{"formula": "SiB2", "sg": "C222", "case": "no spin", "xc": "r2SCAN meta-GGA", "density [g/cm³]": 2.31, "cohesive energy [eV/atom]": 5.62, "states at Fermi level [per eV per atom]": 0.342}
{"formula": "LiPdAg4", "sg": "C2/m", "xc": "r2SCAN meta-GGA", "formation energy [eV per atom]": -0.14}
{"formula": "AuSnO3", "sg": "Cmmm", "xc": "r2SCAN meta-GGA", "density [g/cm³]": 9.18, "energy above competing phases [meV/atom]": 121, "cohesive energy [eV/atom]": 4.09, "states at Fermi level [per eV per atom]": 0.25}
{"formula": "CsCd4Fe5S12", "sg": "P1", "xc": "r2SCAN meta-GGA", "volume [Å³ per atom]": 24.0}
{"formula": "LaNiB", "sg": "Cmce", "xc": "r2SCAN meta-GGA", "magnetic moment [μB per atom]": 0.00}
{"formula": "CsFeSiO4", "sg": "Imm2", "xc": "r2SCAN meta-GGA", "formation energy [eV per atom]": -2.40}
{"formula": "phosphorus pentasulfide (P2S5)", "sg": "P31m", "xc": "r2SCAN+rVV10", "volume [Å³ per atom]": 26.3}
{"formula": "BiNbReO6(11-2)", "sg": "Pc", "xc": "r2SCAN meta-GGA", "remark": "may be polar", "surface energy [J/m²]": 0.81}
{"formula": "YGe2N3", "sg": "Cmce", "xc": "r2SCAN meta-GGA", "magnetic moment [μB per atom]": 0.00}
{"formula": "Bi3GaTe6", "sg": "P21/c", "xc": "r2SCAN+rVV10", "volume [Å³ per atom]": 34.8}
{"formula": "Ba2Y2S5", "sg": "Pbam", "xc": "r2SCAN meta-GGA", "density [g/cm³]": 4.03, "energy above competing phases [meV/atom]": 65, "cohesive energy [eV/atom]": 5.42}
{"formula": "Ni2Pt3", "sg": "Immm", "xc": "r2SCAN meta-GGA", "formation energy [eV per atom]": -0.10}
{"formula": "Th2HfZr3Se6S6", "sg": "P1", "xc": "r2SCAN+rVV10", "density [g/cm³]": 5.78, "energy above competing phases [meV/atom]": 89, "cohesive energy [eV/atom]": 5.77}
{"formula": "Ba2Ir2S5", "sg": "P21/m", "xc": "r2SCAN meta-GGA", "formation energy [eV per atom]": -1.29}
{"formula": "MgMn4Ge3", "sg": "Cmcm", "xc": "r2SCAN meta-GGA", "largest atomic moment [μB]": 3.61, "magnetisation [T]": 0.00, "size of the spin polarisation at Fermi level [%]": 0.00, "lead of parallel spins over the best other order [meV per magnetic atom]": -18}
{"formula": "CuFeSc2O5", "sg": "P-6m2", "xc": "r2SCAN+U+rVV10", "magnetic moment [μB per atom]": 0.00}
{"formula": "CaMgMo2N4", "sg": "P-3m1", "xc": "AFQMC on cohesion (with the RPA's size correction)", "cohesive energy by AFQMC [eV per atom]": 5.53, "share of the cohesive energy that comes from correlation [%]": 67}
{"formula": "HfPtCu", "sg": "Pnma", "case": "(210) surface", "xc": "r2SCAN meta-GGA", "surface energy [J/m²]": 1.75}
{"formula": "Ga3O4", "sg": "C2/m", "xc": "r2SCAN meta-GGA", "density [g/cm³]": 5.91, "energy above competing phases [meV/atom]": 34, "cohesive energy [eV/atom]": 4.80, "states at Fermi level [per eV per atom]": 0.02}
{"formula": "Mn3RhH", "sg": "P-4m2", "xc": "r2SCAN meta-GGA", "bulk modulus [GPa]": 117}
{"formula": "Tl2CdSe2", "sg": "Ibam", "xc": "HSE06+D3", "calculated least direct gap [eV]": 1.39, "calculated band gap with spin-orbit coupling [eV]": 1.21, "density [g/cm³]": 7.66, "energy above competing phases [meV/atom]": 69}
{"formula": "Al4As2Se3", "sg": "P42/mcm", "xc": "r2SCAN+rVV10", "density [g/cm³]": 3.75, "energy above competing phases [meV/atom]": 27, "cohesive energy [eV/atom]": 4.04}
{"formula": "TaMo2O6", "sg": "P42nm", "case": "transition: Néel", "xc": "r2SCAN+U fit to orders", "mean-field Néel temperature by the fit to orders [K]": 274, "Curie-Weiss temperature by the fit to orders [K]": 100, "magnon bandwidth by the fit to orders [meV]": 101, "magnon speed by the fit to orders [km/s]": 9.8}
{"formula": "BaSrRuNbO6", "sg": "P63/mmc", "xc": "r2SCAN meta-GGA", "calculated band gap [eV]": 0.00}